Simulation summary

[r2SCAN+rVV10] CoCl2(10-14) with one added CoCl2 unit, ligand transfer Cl* + H(Me2amd) → Me2amd* + HCl (Me2amd = N,N'-dimethylacetamidinate), which hands Me2amd to the added Co atom (originally bonded to 4 Cl), 1.49 nm² supercell: N-Co distance at the transition state (a bond that the reaction forms) = 2.06 Å, H-Cl distance at the transition state (a bond that the reaction forms) = 1.29 Å, H-N distance at the transition state (a bond that the reaction breaks) = 2.22 Å, Cl-Co distance at the transition state (a bond that the reaction breaks) = 2.76 Å, lower bound on the transition state's imaginary frequency = 184 cm-1